Calculated properties

| crystal | space group | theory | remark | relative energy E_rel (reference: F-43m ordering) [meV per atom] |
|---|---|---|---|---|
| tetragonal MgScRhPt | P42/mmc | GGA-PBEsol | doubtful | -18.08 |
| cubic MgScCuZn | P-43m | GGA-PBEsol | doubtful | 52.55 |
| tetragonal KBaHgSb | P4/nmm | HSE | doubtful: it includes the strain energy of another functional's geometry | 5.478 |
| tetragonal VWMoMn | P42/mmc | MACE-MPA-0 (machine-learned potential) | - | 2.118 |
| cubic AuSnSb | P-43m | revTPSS | doubtful: it includes the strain energy of another functional's geometry | 2.614 |
| tetragonal LiZrCoPb | P4/nmm | r²SCAN | doubtful: a missing or small moment may come from starting with too little spin, or none | 161.6 |
| tetragonal VMnFeMg | P4/nmm | PET-OMat-S (machine-learned potential) | - | -91.59 |
| ZrRuCoGa | P4/nmm | OFR2 | doubtful: it includes the strain energy of another functional's geometry | -15.54 |
| tetragonal TiPtGe | P42/mmc | RPA@r2SCAN | - | 335.7 |
| tetragonal LiNbIrAl | P42/mmc | PET-OMat-S (machine-learned potential) | - | 165.1 |
| tetragonal NiAuCuIn | P42/mmc | RPA@r2SCAN | - | 2.687 |
| tetragonal HfRuRhIn | P42/mmc | LAK | doubtful: it includes the strain energy of another functional's geometry | -3.143 |
| KNaMnH6 | P4/nmm | HSE06+SOC | doubtful: it includes the strain energy of another functional's geometry | -9.369 |